| compound | symmetry | system | functional | remark | on-site force constant of Li (softest direction) [eV/Å²] | on-site force constant of Li (intermediate direction) [eV/Å²] | on-site force constant of Li (stiffest direction) [eV/Å²] |
|---|---|---|---|---|---|---|---|
| 4H-CSi | - | Li<sub>C</sub>, 4H phase, k site of the C sublattice, net charge +1, off-center relaxation of Li to a vacancy–interstitial-type geometry | PBEsol | from a small supercell, whose images affect the defect strongly; sensitive to a small gap between the defect's levels | 7.6 | 13.3 | 13.8 |
| rutile SnO2 | P42/mnm | interstitial Li, charge +1 | HSE06 | - | 3.4 | 11.8 | 11.8 |